DFT results

DD-PBE0 on HSE06 geometries predicts that a Ru-for-Si substitution ($\mathrm{Ru_{Si}}$) in 4H-SiC (4H polytype, charge -1, spin 1/2, on the hexagonal site of Si, about Cs symmetry, nucleus: Si with 4 C at 1.85 to 1.90 Å, 3.09 Å from the atom with the most spin, mean of 2 alike) (remark: the isotropic part lacks core polarization) has a ²⁹Si a$_{iso}$ of -18.1 MHz and a ²⁹Si anisotropic HFCC A$_{aniso}$ (A∥ = A$_{iso}$ + 2A_aniso) of -1.30 MHz.
r2SCAN on HSE06 geometries predicts that the In–Cr complex ($\mathrm{In_{Si}}$–$\mathrm{Cr_{i}}$) in Si (charge 0, spin 5/2, about C3v symmetry, nucleus: Si with 4 Si at 2.35 to 2.42 Å and 1 Cr at 2.74 Å, 2.74 Å from the atom with the most spin, mean of 3 alike) (remark: the isotropic part lacks core polarization) has a ²⁹Si a$_{iso}$ of 3.68 MHz and a ²⁹Si anisotropic HFCC A$_{aniso}$ (A∥ = A$_{iso}$ + 2A_aniso) of -1.61 MHz.